Relaxed structures from a DFT study of interstitial Be at the Sb core of the 30° Shockley partial in GaSb (F-43m)

They can include metastable forms and reference structures, such as a clean host or a free molecule. Learned potentials proposed many of the starting structures, and made any amorphous part.

The host after the guest has left (288 Ga and 288 Sb atoms), relaxed in r2SCAN:
576
Lattice="23.1983 -21.2788 1.0439 21.9976 21.2788 -0.9209 0 0 17.3492" pbc="T T T"
Sb 13.52 10.179 -0.389
Ga 16.042 11.052 -0.251
Ga 31.081 11.098 -0.321
Sb 18.6 6.633 -0.201
Sb 26.131 6.631 -0.169
Ga 21.109 7.509 -0.167
Ga 28.626 7.519 -0.226
Sb 21.086 10.168 -0.181
Sb 28.597 10.174 -0.234
Ga 23.592 11.051 -0.178
Sb 16.07 13.717 -0.22
Ga 26.102 14.603 -0.177
Ga 18.657 3.975 -0.128
Ga 26.201 3.976 -0.108
Sb 23.601 13.71 -0.139
Ga 18.591 14.593 -0.148
Sb 18.659 17.253 -0.054
Sb 26.148 17.259 -0.092
Ga 16.352 0.435 0.036
Ga 21.18 18.151 -0.029
Sb 13.885 -0.457 0.139
Ga 23.829 0.432 0.051
Ga 13.996 -3.107 0.276
Ga 29.068 -3.097 0.265
Sb 31.696 -7.508 0.435
Sb 34.228 -3.88 0.434
Ga 11.582 -6.676 0.458
Ga 34.212 -6.568 0.536
Sb 11.541 -4.045 0.47
Sb 9.082 -7.546 0.629
Ga 6.647 -3.109 0.758
Ga 36.773 -3.041 0.931
Sb 6.782 -0.448 0.982
Ga 4.314 0.451 1.019
Sb 44.576 -0.461 1.201
Ga 42.105 0.447 1.263
Sb 4.593 3.105 1.31
Sb 36.934 -0.396 1.417
Ga 7.157 3.955 1.395
Sb 7.197 6.627 1.493
Ga 37.32 4.056 1.626
Sb 37.359 6.695 1.662
Ga 9.731 7.489 1.691
Sb 12.346 3.016 1.844
Sb 34.834 3.22 1.828
Ga 32.363 7.58 1.796
Sb 32.341 10.221 1.818
Ga 12.258 11.092 1.753
Sb 10.197 -0.599 1.859
Ga 14.841 3.96 1.95
Sb 14.806 6.626 1.862
Sb 29.889 6.644 1.932
Sb 17.31 10.173 1.931
Ga 27.341 11.05 1.944
Ga 29.949 3.987 2.003
Sb 22.37 6.625 2.01
Ga 17.321 7.51 1.953
Ga 24.872 7.507 2.001
Sb 24.843 10.163 1.988
Ga 19.824 11.051 1.984
Sb 19.843 13.712 2.024
Sb 27.337 13.702 1.977
Ga 22.354 14.599 2.039
Sb 32.521 -0.437 2.128
Sb 19.933 3.089 2.063
Sb 27.464 3.092 2.063
Ga 22.436 3.968 2.074
Sb 22.414 17.258 2.132
Ga 24.924 18.16 2.101
Sb 25.133 -0.454 2.208
Ga 20.063 0.435 2.226
Ga 27.624 0.436 2.166
Sb 17.568 -0.446 2.255
Ga 12.561 0.376 2.294
Sb 20.266 -18.167 2.389
Ga 22.772 -17.27 2.354
Sb 22.843 -14.613 2.438
Ga 22.834 -6.643 2.44
Sb 22.771 -3.987 2.366
Ga 17.728 -3.098 2.382
Ga 25.274 -3.109 2.373
Ga 17.854 -13.706 2.498
Ga 25.356 -13.731 2.45
Sb 17.857 -11.055 2.519
Sb 25.378 -11.07 2.479
Ga 20.357 -10.177 2.475
Ga 27.895 -10.195 2.526
Sb 20.332 -7.522 2.453
Sb 27.884 -7.533 2.495
Ga 15.301 -6.638 2.522
Sb 15.242 -3.987 2.456
Sb 30.355 -3.982 2.476
Ga 32.864 -3.055 2.529
Ga 12.84 -10.17 2.639
Sb 12.806 -7.52 2.643
Ga 30.399 -6.644 2.577
Sb 32.947 -11.106 2.687
Sb 35.478 -7.505 2.74
Ga 10.31 -3.082 2.65
Ga 34.808 0.708 2.665
Ga 7.831 -6.686 2.823
Sb 7.856 -4.05 2.891
Ga 38.009 -6.658 2.982
Sb 38.065 -3.995 3.074
Ga 40.612 -3.131 3.166
Sb 3.086 -0.449 3.196
Ga 8.196 0.412 3.192
Ga 0.603 0.45 3.282
Sb 40.88 -0.476 3.413
Ga 38.414 0.391 3.52
Sb 8.419 3.061 3.587
Sb 38.542 3.082 3.737
Ga 36.111 7.579 3.84
Ga 10.985 3.88 3.925
Sb 10.996 6.572 3.9
Ga 33.629 4.178 3.986
Sb 33.591 6.786 3.976
Ga 13.513 7.496 4.004
Sb 13.518 10.177 3.951
Ga 31.095 11.068 4.016
Sb 18.593 6.625 4.138
Ga 28.634 7.524 4.107
Sb 28.598 10.176 4.102
Ga 16.038 11.057 4.088
Sb 16.06 13.725 4.122
Sb 16.141 3.08 4.156
Sb 31.211 3.096 4.155
Ga 18.652 3.966 4.212
Ga 26.202 3.97 4.227
Sb 26.139 6.628 4.166
Ga 21.103 7.505 4.171
Sb 21.084 10.164 4.155
Ga 23.59 11.049 4.16
Sb 23.603 13.708 4.197
Ga 18.584 14.595 4.196
Ga 26.107 14.599 4.164
Ga 31.28 0.412 4.306
Sb 23.71 3.086 4.252
Sb 18.643 17.255 4.297
Sb 26.154 17.258 4.25
Ga 21.164 18.152 4.312
Sb 21.377 -0.45 4.381
Sb 28.811 -0.455 4.387
Ga 16.273 0.43 4.417
Ga 23.867 0.432 4.364
Sb 24.012 -18.164 4.516
Ga 26.541 -17.273 4.525
Sb 19.009 -3.988 4.545
Ga 21.502 -3.104 4.521
Sb 13.775 -0.474 4.528
Ga 19.024 -17.273 4.573
Sb 19.091 -14.615 4.648
Sb 26.61 -14.613 4.621
Ga 21.592 -13.728 4.613
Sb 21.608 -11.069 4.64
Ga 24.116 -10.188 4.642
Sb 24.097 -7.53 4.618
Ga 26.607 -6.656 4.648
Ga 19.071 -6.642 4.618
Sb 26.549 -3.998 4.564
Ga 13.991 -3.118 4.638
Ga 29.055 -3.102 4.607
Ga 29.137 -13.738 4.69
Sb 29.165 -11.069 4.71
Ga 16.604 -10.174 4.695
Sb 16.576 -7.525 4.673
Sb 14.111 -11.062 4.774
Ga 31.69 -10.185 4.829
Sb 31.701 -7.506 4.771
Ga 11.549 -6.627 4.831
Sb 11.501 -3.967 4.845
Sb 34.246 -3.883 4.767
Ga 34.22 -6.569 4.869
Sb 9.075 -7.565 4.971
Ga 6.665 -3.139 5.101
Ga 36.814 -3.083 5.247
Ga 34.892 0.703 5.178
Sb 6.854 -0.475 5.295
Ga 4.379 0.453 5.368
Sb 44.521 -0.457 5.552
Ga 42.039 0.447 5.639
Sb 4.597 3.112 5.649
Sb 37.171 -0.465 5.7
Ga 7.144 3.989 5.73
Sb 7.193 6.65 5.83
Ga 37.345 4.062 5.914
Sb 37.367 6.699 5.982
Ga 9.729 7.495 6.03
Sb 34.874 3.201 6.076
Ga 12.257 11.095 6.092
Sb 12.31 3.015 6.188
Sb 14.794 6.61 6.204
Ga 32.356 7.581 6.181
Sb 32.341 10.216 6.18
Ga 14.834 3.939 6.291
Ga 29.94 3.988 6.302
Sb 22.374 6.624 6.345
Sb 29.881 6.644 6.272
Ga 17.313 7.499 6.291
Ga 24.875 7.504 6.333
Sb 17.305 10.163 6.266
Sb 24.841 10.159 6.324
Ga 19.821 11.042 6.321
Ga 27.34 11.04 6.284
Sb 27.329 13.691 6.323
Sb 32.743 -0.379 6.411
Sb 19.944 3.088 6.396
Sb 27.457 3.09 6.402
Ga 22.444 3.968 6.41
Sb 19.842 13.703 6.358
Ga 22.352 14.592 6.374
Ga 24.916 18.155 6.436
Sb 17.639 -0.458 6.546
Ga 20.118 0.436 6.532
Ga 27.577 0.434 6.543
Sb 22.409 17.251 6.462
Sb 25.1 -0.459 6.564
Sb 20.253 -18.166 6.73
Ga 22.764 -17.269 6.694
Sb 22.77 -3.991 6.703
Ga 17.752 -3.11 6.71
Ga 25.271 -3.113 6.711
Ga 12.547 0.4 6.748
Sb 22.838 -14.611 6.777
Ga 17.861 -13.705 6.826
Ga 25.352 -13.726 6.788
Sb 25.379 -11.065 6.816
Ga 20.359 -10.178 6.811
Sb 20.332 -7.525 6.789
Sb 27.893 -7.522 6.833
Ga 22.833 -6.646 6.778
Sb 15.272 -4.013 6.785
Sb 30.379 -3.959 6.808
Sb 17.86 -11.056 6.853
Ga 27.898 -10.187 6.868
Sb 12.837 -7.579 6.939
Ga 15.321 -6.663 6.851
Ga 30.411 -6.627 6.911
Ga 32.893 -3.016 6.852
Sb 32.946 -11.102 7.027
Ga 12.852 -10.216 6.955
Sb 35.472 -7.503 7.082
Ga 10.313 -3.241 7.13
Ga 7.825 -6.712 7.165
Ga 38.001 -6.654 7.332
Sb 7.821 -4.075 7.26
Sb 38.044 -3.989 7.44
Ga 40.585 -3.116 7.514
Sb 3.077 -0.452 7.503
Ga 7.935 0.459 7.55
Ga 0.611 0.456 7.584
Sb 10.295 -0.669 7.813
Sb 40.759 -0.451 7.797
Ga 38.272 0.486 7.948
Sb 8.392 3.078 7.919
Sb 38.509 3.146 8.087
Sb 10.985 6.571 8.241
Ga 36.117 7.552 8.174
Ga 10.98 3.88 8.283
Ga 33.642 4.01 8.299
Sb 33.627 6.666 8.303
Ga 13.507 7.492 8.344
Sb 13.515 10.173 8.287
Ga 28.625 7.509 8.449
Sb 28.594 10.161 8.442
Ga 16.038 11.047 8.424
Ga 31.078 11.075 8.357
Sb 16.166 3.08 8.492
Sb 31.175 3.121 8.483
Ga 18.667 3.975 8.544
Sb 18.602 6.632 8.474
Sb 26.131 6.627 8.505
Ga 21.111 7.508 8.507
Sb 21.084 10.166 8.493
Ga 23.59 11.047 8.498
Sb 16.066 13.713 8.454
Sb 23.594 13.705 8.537
Ga 18.587 14.591 8.526
Ga 26.095 14.592 8.505
Ga 31.403 0.477 8.554
Sb 23.711 3.084 8.591
Ga 26.202 3.973 8.565
Sb 26.126 17.248 8.591
Sb 18.651 17.251 8.619
Ga 21.17 18.15 8.643
Sb 21.362 -0.454 8.727
Sb 28.91 -0.447 8.686
Ga 16.448 0.438 8.72
Ga 23.844 0.43 8.715
Sb 14.002 -0.487 8.812
Sb 24.011 -18.161 8.851
Ga 19.018 -17.267 8.916
Ga 26.537 -17.268 8.864
Sb 19.013 -3.995 8.885
Sb 26.557 -3.989 8.9
Ga 21.504 -3.108 8.859
Ga 29.067 -3.098 8.938
Sb 19.084 -14.609 8.988
Sb 26.608 -14.609 8.957
Ga 21.588 -13.725 8.952
Ga 29.136 -13.739 9.037
Sb 21.608 -11.067 8.979
Ga 16.602 -10.191 9.033
Ga 24.116 -10.185 8.981
Sb 16.578 -7.541 9.014
Sb 24.101 -7.526 8.955
Ga 19.071 -6.649 8.957
Ga 26.613 -6.649 8.985
Ga 14.034 -3.15 8.965
Sb 14.108 -11.084 9.112
Sb 29.163 -11.071 9.052
Sb 31.695 -7.505 9.111
Sb 34.228 -3.878 9.108
Ga 31.687 -10.185 9.169
Ga 11.613 -6.819 9.157
Ga 34.212 -6.566 9.211
Sb 11.62 -4.209 9.173
Sb 9.08 -7.573 9.312
Ga 6.618 -3.123 9.452
Ga 36.773 -3.038 9.605
Sb 6.656 -0.453 9.66
Ga 4.217 0.471 9.733
Sb 44.561 -0.461 9.861
Ga 42.094 0.449 9.93
Sb 4.574 3.114 9.995
Sb 36.936 -0.393 10.09
Ga 7.141 3.963 10.095
Sb 7.188 6.632 10.176
Ga 37.319 4.057 10.301
Sb 37.357 6.695 10.337
Ga 9.724 7.489 10.377
Ga 12.256 11.092 10.428
Sb 12.361 3.031 10.514
Sb 34.833 3.22 10.503
Sb 14.81 6.627 10.537
Ga 32.362 7.568 10.471
Sb 32.345 10.204 10.495
Ga 14.866 3.963 10.624
Sb 29.887 6.637 10.608
Ga 17.325 7.51 10.628
Sb 17.308 10.172 10.606
Ga 27.342 11.045 10.62
Sb 19.947 3.09 10.735
Sb 27.463 3.089 10.738
Ga 22.445 3.971 10.747
Ga 29.948 3.981 10.679
Sb 22.375 6.626 10.684
Ga 24.875 7.507 10.675
Sb 24.844 10.162 10.663
Ga 19.822 11.049 10.659
Sb 19.836 13.709 10.699
Sb 27.337 13.695 10.655
Ga 22.346 14.594 10.715
Sb 10.357 -0.683 10.786
Sb 32.52 -0.436 10.804
Ga 27.622 0.434 10.842
Sb 22.395 17.252 10.806
Ga 24.899 18.152 10.78
Sb 17.658 -0.457 10.917
Sb 25.131 -0.455 10.885
Ga 12.745 0.42 10.948
Ga 20.128 0.439 10.892
Ga 22.766 -17.267 11.03
Sb 22.773 -3.988 11.042
Ga 25.276 -3.109 11.048
Sb 20.26 -18.166 11.063
Sb 22.838 -14.61 11.114
Ga 25.352 -13.728 11.127
Sb 20.333 -7.524 11.129
Ga 22.835 -6.644 11.116
Sb 15.287 -4.017 11.132
Ga 17.764 -3.112 11.051
Ga 17.853 -13.709 11.173
Sb 17.858 -11.059 11.196
Sb 25.375 -11.068 11.155
Ga 20.357 -10.178 11.15
Ga 27.893 -10.194 11.21
Sb 27.882 -7.532 11.175
Ga 15.329 -6.668 11.192
Sb 30.354 -3.981 11.152
Ga 32.863 -3.054 11.205
Ga 12.865 -10.25 11.312
Sb 12.861 -7.622 11.319
Ga 30.397 -6.642 11.254
Ga 10.363 -3.286 11.313
Ga 34.809 0.707 11.34
Sb 32.944 -11.105 11.365
Sb 35.476 -7.505 11.414
Ga 7.833 -6.695 11.502
Sb 7.846 -4.056 11.574
Ga 38.007 -6.658 11.656
Sb 38.062 -3.995 11.749
Ga 40.609 -3.13 11.841
Ga 8.071 0.399 11.791
Sb 3.005 -0.459 11.883
Ga 0.544 0.456 11.959
Sb 40.879 -0.475 12.087
Ga 38.413 0.394 12.196
Sb 8.449 3.031 12.248
Sb 38.539 3.085 12.415
Ga 36.115 7.567 12.527
Ga 11.018 3.864 12.625
Sb 10.998 6.56 12.573
Sb 13.517 10.176 12.624
Ga 33.629 4.176 12.663
Sb 33.592 6.783 12.655
Ga 13.514 7.495 12.679
Ga 31.094 11.065 12.689
Sb 16.163 3.086 12.832
Sb 31.21 3.095 12.832
Sb 18.602 6.632 12.811
Sb 26.14 6.627 12.841
Ga 21.11 7.509 12.845
Ga 28.634 7.521 12.783
Sb 21.086 10.167 12.829
Sb 28.599 10.172 12.778
Ga 16.037 11.057 12.763
Ga 23.591 11.05 12.834
Sb 16.058 13.725 12.796
Ga 26.102 14.599 12.838
Sb 23.711 3.087 12.928
Ga 18.667 3.975 12.883
Ga 26.202 3.971 12.902
Sb 23.601 13.708 12.871
Ga 18.581 14.594 12.871
Sb 26.15 17.253 12.917
Ga 23.874 0.433 13.047
Ga 31.278 0.412 12.983
Sb 18.638 17.254 12.973
Ga 21.157 18.151 12.99
Sb 28.808 -0.454 13.065
Sb 21.387 -0.449 13.071
Ga 16.38 0.437 13.053
Sb 24 -18.163 13.194
Ga 26.53 -17.268 13.214
Sb 19.018 -3.99 13.23
Sb 26.546 -3.996 13.242
Ga 21.508 -3.104 13.2
Sb 13.919 -0.468 13.163
Ga 19.021 -17.272 13.25
Sb 19.088 -14.614 13.326
Sb 26.604 -14.61 13.3
Ga 21.589 -13.726 13.29
Sb 21.605 -11.067 13.319
Ga 24.112 -10.187 13.32
Sb 24.094 -7.528 13.296
Ga 26.604 -6.653 13.326
Ga 19.076 -6.643 13.298
Ga 14.015 -3.127 13.283
Ga 29.053 -3.101 13.284
Ga 29.137 -13.749 13.383
Sb 29.165 -11.077 13.392
Ga 16.607 -10.178 13.375
Sb 16.583 -7.529 13.361
Sb 31.7 -7.507 13.447
Sb 34.246 -3.883 13.442
Sb 14.119 -11.078 13.473
Ga 31.688 -10.187 13.507
Ga 11.595 -6.724 13.473
Ga 34.219 -6.57 13.545
Sb 11.571 -4.095 13.498
Sb 9.088 -7.571 13.644
Ga 6.646 -3.103 13.77
Ga 36.814 -3.084 13.922
Ga 34.894 0.702 13.854
Sb 6.792 -0.451 13.975
Ga 4.324 0.447 14.021
Sb 44.504 -0.459 14.241
Ga 42.025 0.446 14.323
Sb 4.595 3.099 14.323
Sb 37.174 -0.466 14.377
Ga 7.17 3.92 14.425
Sb 7.204 6.602 14.506
Ga 37.345 4.063 14.597
Sb 37.367 6.699 14.672
Ga 9.732 7.482 14.707
Sb 10.216 -0.635 14.81
Sb 34.874 3.201 14.754
Ga 12.256 11.091 14.766
Sb 12.354 3.007 14.862
Sb 14.807 6.623 14.875
Sb 29.882 6.646 14.948
Ga 32.356 7.586 14.857
Sb 17.31 10.171 14.94
Sb 32.342 10.222 14.856
Ga 14.849 3.957 14.963
Ga 29.94 3.99 14.979
Sb 22.376 6.628 15.02
Ga 17.321 7.509 14.963
Ga 24.877 7.509 15.008
Sb 24.845 10.164 14.999
Ga 19.825 11.047 14.995
Ga 27.344 11.05 14.956
Sb 19.844 13.706 15.032
Sb 27.341 13.702 14.991
Ga 22.354 14.595 15.048
Sb 32.744 -0.38 15.086
Sb 19.944 3.092 15.075
Sb 27.457 3.091 15.079
Ga 22.443 3.971 15.086
Sb 22.414 17.253 15.136
Ga 24.921 18.156 15.105
Sb 17.633 -0.45 15.242
Ga 20.113 0.44 15.221
Ga 27.574 0.435 15.223
Sb 25.096 -0.457 15.25
Ga 12.573 0.364 15.305
Sb 20.249 -18.167 15.407
Ga 22.759 -17.269 15.373
Sb 22.766 -3.988 15.386
Ga 17.747 -3.104 15.386
Ga 25.268 -3.11 15.39
Sb 22.836 -14.611 15.454
Ga 17.859 -13.702 15.507
Ga 25.35 -13.725 15.468
Sb 17.858 -11.053 15.537
Sb 25.378 -11.064 15.492
Ga 20.356 -10.175 15.492
Ga 27.897 -10.187 15.544
Sb 20.328 -7.521 15.473
Sb 27.893 -7.522 15.508
Ga 15.316 -6.647 15.528
Ga 22.83 -6.644 15.458
Sb 15.265 -3.995 15.463
Sb 30.378 -3.959 15.483
Ga 32.893 -3.017 15.527
Ga 12.854 -10.207 15.648
Sb 12.837 -7.57 15.64
Ga 30.411 -6.627 15.586
Sb 32.946 -11.112 15.699
Ga 10.326 -3.111 15.663
Sb 35.471 -7.506 15.756
Ga 7.834 -6.678 15.83
Sb 7.853 -4.041 15.905
Ga 38 -6.655 16.007
Sb 38.044 -3.99 16.116
Ga 40.585 -3.118 16.193
Sb 3.076 -0.455 16.18
Ga 8.235 0.353 16.237
Ga 0.61 0.454 16.269
Sb 40.759 -0.454 16.482
Ga 38.273 0.483 16.629
Sb 8.451 3.023 16.611
Sb 38.511 3.142 16.766
Sb 11.002 6.569 16.91
Ga 36.113 7.569 16.861
Ga 11.005 3.877 16.952
Ga 33.643 4.015 16.975
Sb 33.627 6.672 16.98
Ga 13.514 7.5 17.015
Ga 31.404 0.479 17.229
Sb 16.154 3.086 17.168
Sb 31.177 3.123 17.158
Sb 23.707 3.087 17.269
Sb 21.34 -0.449 17.421
Sb 28.912 -0.446 17.362
Sb 24.016 -18.163 17.524
Ga 26.545 -17.273 17.537
Ga 21.492 -3.104 17.54
Ga 19.019 -17.268 17.594
Sb 26.612 -14.613 17.63
Ga 21.588 -13.726 17.63
Sb 24.101 -7.525 17.631
Ga 19.06 -6.639 17.638
Sb 18.996 -3.984 17.57
Sb 26.557 -3.988 17.576
Sb 19.085 -14.61 17.665
Ga 29.145 -13.752 17.702
Sb 21.609 -11.067 17.655
Sb 29.167 -11.08 17.721
Ga 16.595 -10.175 17.713
Ga 24.117 -10.185 17.657
Sb 16.563 -7.523 17.699
Ga 26.613 -6.648 17.659
Sb 14.099 -11.062 17.81
Ga 31.689 -10.189 17.84
